triclinic Pb8RhSn7Te16 (P1) was studied in r2SCAN+rVV10, where its net magnetization equals 0.00 μB per atom.
orthorhombic HfZr2N4 (Pnma) was studied in r2SCANh, where its net magnetization equals 0.00 μB per atom.
Within r2SCAN meta-GGA, cubic SrRh2O4 (Fd-3m) is found to have a net magnetization of 0.00 μB per atom.
Within HSE06 hybrid DFT, trigonal Sr4Ta2O9 (P-3c1) is found to have a net magnetization of 0.00 μB per atom.
Sc6NiTe2 (P-62m) was studied in r2SCAN meta-GGA (remark: the magnetic order is undecided), where its net magnetization equals 0.08 μB per atom.
tetragonal ScNbGe (I4/mmm) was studied in r2SCAN meta-GGA, where its net magnetization equals 0.00 μB per atom.
Tb4As3Se (I4/mmm) was studied in r2SCAN+rVV10 (remark: 4f moments left out), where its net magnetization equals 0.00 μB per atom.
Within r2SCAN meta-GGA, orthorhombic Ca7Ga3N2 (Cmmm) is found to have a net magnetization of 0.00 μB per atom.
BiIrO4 (P21/c) was studied in r2SCAN meta-GGA (remark: the magnetic order is undecided), where its net magnetization equals 0.00 μB per atom.
Within r2SCAN+rVV10, monoclinic Tl2Sn2S3 (C2/c) is found to have a net magnetization of 0.00 μB per atom.
Within HSE06 hybrid DFT, rhombohedral double perovskite La2NiMnO6 is found to have a net magnetization of 0.50 μB per atom. As measured, La2NiMnO6 (double perovskite, P21/c) has a saturation moment per atom of 0.496 μB (ceramic, low temperature).
tetragonal CaHfN2 (I4_1/amd) was studied in r2SCAN meta-GGA, where its net magnetization equals 0.00 μB per atom.
tetragonal Ru4ZnP2 (P4/mmm) was studied in r2SCAN meta-GGA, where its net magnetization equals 0.00 μB per atom.
Within HSE06+D3, orthorhombic MgHg2Se2S (Cmc2_1) is found to have a net magnetization of 0.00 μB per atom.
Within rev-vdW-DF2, rhombohedral YIn2Te4 (R-3m) is found to have a net magnetization of 0.00 μB per atom.
NaTl-type LiIn was studied in DFT (PBEsol), where its net magnetization equals 0.00 μB per atom.